When tetragonal IrPtRu2Ni4Si4 (I4mm) is calculated with rev-vdW-DF2, the formation enthalpy is -0.5 eV per atom. We ran LAK on strontium mercury phosphide (Sr$_2$HgP$_2$) (I4/mmm) and found that its formation enthalpy is -0.9 eV per atom. When Mg$_3$HfTi$_2$Ir$_3$Al$_3$ (Imm2) is calculated with WC (remark: doubtful: it includes the strain energy of another functional's geometry), the formation enthalpy is -0.6 eV per atom. We ran MS-B86bl on Zr2NbTiSi4 (Pm) and found that its formation enthalpy is -0.8 eV per atom. When Zn3Hg2Te5 (R3m) is calculated with PBEsol+D3(BJ), the formation enthalpy is -0.2 eV per atom. When CaMgAl (Imma) is calculated with OFR2, the formation enthalpy is -0.2 eV per atom. When ordered Ga$_{0.5}$Al$_{0.5}$Te (P$\bar{6}$m2) is calculated with vdW-DF2, the formation enthalpy is -0.5 eV per atom. We ran PBEsol on K3MgCuBiO6 (C2) and found that its formation enthalpy is -1.4 eV per atom.